r2SCAN+rVV10 predicts that K2PuCl4F2 (space group C2/m) has a local magnetic moment on Pu of 3.46 μB. DFT-r2SCAN gives monoclinic Ba₃Rh₂Sn₄ (space group C2/m) an average Bader charge of Ba of 1.20 e, an average Bader charge of Rh of -0.91 e and an average Bader charge of Sn of -0.45 e. DFT-r2SCAN predicts that the 119Sn Mössbauer spectrum of monoclinic Sr₂Y₃Sn₄ (space group P2₁/c) has an average Mössbauer isomer shift (IS) referenced to CaSnO₃ or SnO₂ of 1.86 mm/s. DFT-r2SCAN gives KGdP4O12 (space group C2/c) a ratio of bulk modulus to shear modulus of 1.18, a speed of longitudinal sound waves of 4.61 km/s, a shear sound velocity of 2.90 km/s, an average sound velocity of 3.20 km/s, a Debye temperature θ_D of 402 K and a lower limit of lattice thermal conductivity of 1.0 W/(m K). DFT-r2SCAN gives YPt7Sn2P2 (space group I4/mmm) an average Bader charge of Y of 1.79 e, an average Bader charge of Pt of -0.58 e, an average Bader charge of Sn of 0.81 e and an average Bader charge of P of 0.32 e. DFT-r2SCAN predicts that orthorhombic Pr₂TiO₅ (space group Pnma) has a bulk modulus B_0 of 134 GPa. r2SCAN+U+rVV10 shifted to the HSE06 gap gives monoclinic KPb₂CrBr₈ (space group P2/m) a refractive index extrapolated to infinite wavelength of 2.11, a high-frequency relative permittivity of 4.44, a refractive index n (λ = 589 nm) of 2.27, a long-wavelength birefringence of 0.040, a birefringence at 589 nm of 0.108 and a photon energy at which the direct absorption coefficient reaches 1 μm⁻¹ of 2.45 eV. DFT-r2SCAN gives tetragonal La₂IrPt₃Si₄ (space group P4̄m2) a per-atom electron population of the occupied Pt(5d) states of 8.9, a Pt 5d-band center vs. E_F (occupied states) of -4.52 eV, a per-atom electron population of the occupied Si(3p) states of 2.8 and a Si 3p-band center vs. E_F (occupied states) of -4.11 eV. r2SCAN+U predicts that rhombohedral Na₂CoGaO₄ (space group R3̄m) has a per-atom electron population of the occupied Co(3d) states of 7.2, a Co 3d-band center vs. VBM (occupied states) of -1.80 eV, a per-atom electron population of the occupied Ga(4s) states of 0.5, a Ga 4s-band center vs. VBM (occupied states) of -5.70 eV, a per-atom electron population of the occupied Ga(4p) states of 0.7 and a Ga 4p-band center vs. VBM (occupied states) of -3.68 eV. DFT-r2SCAN gives K2IrCl4F2 (space group I4/mmm) a VB1–VB2 splitting in the spin channel of the VBM of 0.23 eV. DFT-r2SCAN gives orthorhombic Hf₅Zr₃N₂ (space group Ibam) a calculated band gap in the presence of spin-orbit coupling of 0.00 eV. r2SCAN+U predicts that monoclinic NiSnF₄ (space group C2/c) has a magnetization M of 0.0 μB/atom. DFT-r2SCAN predicts that tetragonal BeSnN₂ (space group I4̄2d) has a hole effective mass in the ab plane of 0.77 m_e and a hole effective mass along [001] of 0.91 m_e. r2SCAN+rVV10 gives monoclinic PO₂ (space group P2₁/m) a per-atom electron population of the occupied P(3p) states of 1.4, a P 3p-band center vs. VBM (occupied states) of -5.68 eV, a per-atom electron population of the occupied O(2p) states of 4.8 and an O 2p-band center vs. VBM (occupied states) of -4.32 eV. DFT-r2SCAN predicts that HfTi2GaC (space group P4/mmm) has an absorption cross section per unit volume of a small sphere in water from 400 to 700 nm of 8.8 μm²/μm³ and an absorption cross section per unit volume of a small sphere in water from 700 to 1350 nm of 5.2 μm²/μm³. DFT-r2SCAN predicts that spinel CdRh₂O₄ has a slope of E_g versus pressure of 9.5 meV/GPa, a calculated V(dE_g/dV) of -1.79 eV, a calculated dE_g^dir/d ln V of -1.81 eV and an inverse volume compressibility of 189 GPa.